Computed values

compound & symmetry & case & functional & remark & result \\
\hline
CuGeIrS$_{4}$ & Imma, #74 & Al-for-Ge substitution (Al$_{\mathrm{Ge}}$), substituted fraction x = 1/4 & optPBE-vdW & - & energy of substitution -1.64 eV \\
In8P7As & Pmmm & neutral P interstitial, 32-atom cell, from the pure elements & DFT (r2SCAN) & - & energy of formation 0.79 eV \\
γ-trititanium pentoxide & C2/c, #15 & Li-for-Ti substitution (Li$_{\mathrm{Ti}}$) (site 2 of 2), substituted fraction x = 1/12 & DFT (r2SCAN) & - & cell parameter a 10.07 Å; cell length b 5.034 Å; unit-cell edge length c 7.104 Å; average nearest-neighbor distance at the 6-coordinate dopant site 2.125 Å; change in average atomic volume -0.898 % \\
AsGa$_{7}$InN$_{7}$ & Pm, #6 & neutral N-site vacancy (V$_{\mathrm{N}}$) (site 3 of 7), 32-atom cell, μ$_{i}$ = μ$_{i}$(pure element) & hybrid DFT (HSE06) & doubtful: it includes the strain energy of another functional's geometry & energy of formation 1.93 eV \\
Co$_{2}$GeNi$_{4}$Pt$_{2}$Si$_{3}$ & I4mm, #107 & - & PET-OMat-S (machine-learned potential) & - & Voigt–Reuss–Hill shear modulus 62.29 GPa; Young's modulus (Voigt–Reuss–Hill average) 168.8 GPa; maximum zone-centre phonon frequency ω$_{max}$ of the modelled cell 459.1 cm⁻¹; ΔH$_{mix}$ relative to CoPtNi$_{2}$Ge$_{2}$ (P4mm) and CoPtNi$_{2}$Si$_{2}$ (P4mm) 3.896 meV/atom; ν$_{H}$ 0.355; isotropic aggregate V$_{P}$ 5.248 km/s \\
Zr2Ni2In & Cmmm & - & DFT (PBEsol) & - & minimum optical phonon frequency ω$_{min}$ at the Γ point (imaginary modes negative) 96.10 cm⁻¹ \\
AlFe$_{12}$Ir$_{2}$Sn & P2/m, #10 & - & DFT (PBEsol) & - & net spin moment 1.82 μB per atom \\
BInN$_{2}$ (110) & I$\bar{4}$2d, #122 & 6.3-Å-thick slab & hybrid DFT (HSE06) & - & EA 3.70 eV \\
CdK$_{2}$Sn & Cmcm, #63 & - & HISS & - & calculated widest gap in the density of states around E$_{F}$ 0.340 eV; calculated energy gap between occupied and unoccupied states 0.340 eV \\
sodium superoxide (110) & Pa$\bar{3}$, #205 & 7.7-Å-thick slab & DFT (r2SCAN) & - & mean NN distance 1.658 Å; distance between the top and bottom atomic planes of the slab 4.834 Å; minimum atomic pair distance r$_{min}$ 1.345 Å \\
Pb$_{4}$S$_{7}$SeTa$_{4}$ & Cm, #8 & - & DFT (r2SCAN) & - & ΔH$_{f}$ -1.00 eV per atom \\
Al$_{3}$Hf$_{2}$Ti (10$\bar{1}$0) & P6$_{3}$/mmc, #194 & 13.9-Å-thick slab & r²SCAN+SOC & - & DOS near E$_{F}$ (about ±0.2 eV) 0.889 states/eV per atom \\
Mg$_{3}$Zn$_{2}$ (100) & Immm, #71 & 8.8-Å-thick slab & HSE03 & doubtful: it includes the strain energy of another functional's geometry & E$_{surf}$ 0.83 J m-2 \\
Sr2MgZn & R3m & (11-20) surface, 9.5 Å film & DFT (r2SCAN) & - & mean NN distance 3.001 Å; distance between the top and bottom atomic planes of the slab 7.468 Å; minimum atomic pair distance r$_{min}$ 2.662 Å \\
Pb$_{4}$S$_{3}$Se & Cmmm, #65 & neutral O interstitial (O$_{\mathrm{i}}$), 32-site supercell & hybrid DFT (HSE06) & - & calculated widest gap in the density of states around E$_{F}$ 0.752 eV; calculated energy gap between occupied and unoccupied states 0.752 eV \\
Ca$_{3}$Ge$_{4}$Mg$_{4}$ & C2/m, #12 & - & LAK & - & DOS near E$_{F}$ (about ±0.4 eV) 0.117 states/eV per atom \\
HfZr2Ti2N5 & I4mm & - & DFT (PBEsol) & - & bulk modulus 275 GPa \\
Co$_{2}$Fe$_{5}$Mn & I4/mmm, #139 & neutral Mn-site vacancy (V$_{\mathrm{Mn}}$), 32-atom cell, μ$_{i}$ = μ$_{i}$(pure element) & DFT (PBEsol) & - & energy of formation 1.56 eV \\
AsP$_{3}$Rh$_{4}$Ti$_{4}$ & P$\bar{4}$3m, #215 & - & DFT (r2SCAN) & - & atomic volume 15.9 Å³/atom \\
CuNiRu$_{2}$ (110) & P4/mmm, #123 & 7.2-Å-thick slab & DFT (r2SCAN) & - & E$_{surf}$ 2.67 J m-2 \\
SrRu2O6 & P63/mcm & - & MACE-MPA-0 (machine-learned potential) & - & C44 19.44 GPa; ν$_{H}$ 0.346; isotropic aggregate V$_{P}$ 4.877 km/s; polycrystalline shear wave velocity 2.365 km/s; Debye temperature derived from elastic moduli 322.9 K \\
Ir$_{2}$O$_{6}$Y & - & (11$\bar{2}$0)-oriented film, ~10 Å thick, indexed on the ordered crystal's axes & DFT (PBEsol) & not the ground state & work function φ 5.49 eV \\
Co$_{2}$SnZr$_{2}$ (100) & P4/mbm, #127 & 10.6-Å-thick slab & DFT (PBEsol) & - & work function φ 3.54 eV \\
NPtSbSr$_{2}$ & P4/mmm, #123 & Pb-for-Sb substitution (Pb$_{\mathrm{Sb}}$), substituted fraction x = 1/6 & PET-OMat-S (machine-learned potential) & - & energy of substitution 0.77 eV \\
Mg5IrPd4 & P4/mmm & (101) surface, 9.3 Å film & BEEF-vdW & - & work function φ 4.05 eV \\
Pb$_{2}$S$_{2}$SeSr$_{2}$Te & Pm, #6 & - & LC-ωPBE & doubtful: it includes the strain energy of another functional's geometry & ΔH$_{mix}$ relative to SrPbSSe (R3m) and SrPbSTe (R3m) 12.88 meV/atom \\
MoS$_{2}$Se$_{2}$Ti & Pm, #6 & neutral S-site vacancy (V$_{\mathrm{S}}$) (site 2 of 4), 24-atom cell, μ$_{i}$ = μ$_{i}$(pure element) & rVV10 & - & energy of formation 3.48 eV \\
SrFeB & P4/nmm & (100) surface, 3.7 Å film & DFT (PBEsol) & doubtful & highest spin moment of any atom 0.170 μ_B \\
vanadium monoxide (11$\bar{2}$0) & R$\bar{3}$m, #166 & 5.3-Å-thick slab & DFT (PBEsol) & - & calculated bandgap energy 0.00 eV \\
HgMnTe$_{2}$ & R$\bar{3}$m, #166 & - & BEEF-vdW & - & net spin moment 0.79 μB per atom \\
C$_{3}$NP$_{2}$RhSr$_{3}$ & Pm, #6 & - & DFT (PBEsol) & - & ΔH$_{f}$ -0.32 eV per atom \\
C$_{5}$V$_{2}$Zr$_{3}$ & C2/m, #12 & Ge-for-C substitution (Ge$_{\mathrm{C}}$) (next to 3 V and 3 Zr), substituted fraction x = 1/15 & DFT (r2SCAN) & - & DOS near E$_{F}$ (about ±0.4 eV) 0.305 states/eV per atom \\